First-principles data

L12 Ti$_3$Al in Pm-3m was studied in r²SCAN, where its magnitude of the spin polarisation P at the Fermi energy equals 0.00 %.